Calculated properties

harmonic transition-state theory on optB88-vdW//rev-vdW-DF2 gives the reaction MoCp(CO)2* → MoCp(CO)* + CO* on Mo(321) (remark: the same calculation in rev-vdW-DF2 missed its lab check on barriers; the saddle has no imaginary mode on a rigid slab) a log10(kf/s⁻¹) at 200 °C of 10.4, a log10(kf/s⁻¹) at 300 °C of 10.8, a log10(kf/s⁻¹) at 400 °C of 11.1 and a log10(k_rev/s⁻¹) at 300 °C, per site at unit coverages of 7.1. harmonic transition-state theory on RPBE//rev-vdW-DF2 predicts that the dissociation of SiHOC(CH3)(CHC(CH3)(O))* into acac* and SiH* on Si-terminated NiSi2(111) (acac: acetylacetonate) has a log10(kf/s⁻¹) at 200 °C of 1.8, a log10(kf/s⁻¹) at 300 °C of 4.0, a log10(kf/s⁻¹) at 400 °C of 5.5 and a log10(k_rev/s⁻¹) at 300 °C, per site at unit coverages of 5.2. harmonic transition-state theory on RPBE//rev-vdW-DF2 gives the fragmentation of CH2C* into surface-bound CH2 and C on the silicon/titanium-terminated (131) plane of C54 TiSi2 (unit cell with a < b < c) a log10(kf/s⁻¹) at 200 °C of -4.9, a log10(kf/s⁻¹) at 300 °C of -1.7 and a log10(kf/s⁻¹) at 400 °C of 0.5. harmonic transition-state theory on RPBE//rev-vdW-DF2 gives CCHCCO(a) → CCHC(a) + CO(a) on the ruthenium (10-11) surface a log10(kf/s⁻¹) at 200 °C of 10.1, a log10(kf/s⁻¹) at 300 °C of 10.6, a log10(kf/s⁻¹) at 400 °C of 11.0 and a log10(k_rev/s⁻¹) at 300 °C, per site at unit coverages of 4.1.